Computed values

Within rVV10, iron substituting for tin (site 3 of 4) in trigonal HfS$_{3}$Se$_{7}$Sn$_{4}$ (P3m1, trigonal) (1 in 12) (remark: doubtful: the moment doesn't fit the electron count, so bands are partly filled on this k-mesh) is found to have a total magnetization of the cell of 1.254 μB and a maximum local spin moment of 1.590 μB.
Ni substituting for Zn in chalcopyrite ZnSnAs2 (I-42d) (1 in 8) was studied in r2SCAN (remark: doubtful: the moment doesn't fit the electron count, so bands are partly filled on this k-mesh), where its total magnetization of the cell equals 1.185 μB and its maximum local spin moment equals 0.711 μB.
A neutral gallium vacancy (site 2 of 3) in orthorhombic AlGa$_{5}$N$_{6}$ (Pmm2, orthorhombic) (48-atom cell) was studied in r2SCAN, where its total magnetization of the cell equals 3 μB and its maximum local spin moment equals 0.581 μB.
Within AM05, titanium substituting for vanadium in monoclinic AgO$_{4}$SrV (P2$_{1}$/m, monoclinic) (1 in 4) is found to have a total magnetization of the cell of 0.995 μB and a maximum local spin moment of 0.227 μB.
Within r2SCAN, Mn substituting for Cd in CdAs2 (I4122) (1 in 16) is found to have a total magnetization of the cell of 5 μB and a maximum local spin moment of 4.479 μB.
Sn substituting for V in corundum V2O3 (R-3c) (1 in 16) was studied in HSE12, where its total magnetization of the cell equals 31 μB and its maximum local spin moment equals 1.833 μB.
Within Hartree-Fock, tungsten substituting for indium in chalcopyrite silver indium telluride (1 in 8) is found to have a total magnetization of the cell of 1 μB and a maximum local spin moment of 0.859 μB.
Within PBEsol, a neutral fluorine vacancy in isokite (CaFMgO$_{4}$P) (32-atom cell) is found to have a total magnetization of the cell of 1 μB and a maximum local spin moment of 0.055 μB.